DFT results

At the r2SCAN+rVV10 level, Cu_2 cluster on the clean RuO₂(110) surface (before reaction with the surface) (remark: this method missed its lab check; the slab's magnetism may be an artefact) shows an energy of the heaped or upright form less the flat-lying form of 2.13 eV.

At the HSE level, substitutional C on the O site (CO) in monoclinic gallium oxide (3-coordinate O site, mean O–Ga bond length 1.87 Å, spin-only moments 0 μB (charge 0) and 1 μB (charge -1)) (remark: such values missed their lab check) shows a relaxation energy in charge state 0, from the equilibrium geometry of charge state -1 of 1.70 eV.